Computed values

crystal, theory, total magnetic moment per atom [μB per atom]
anti-ThCr2Si2-type Gd2BiO2, PBEsol+U, 2.80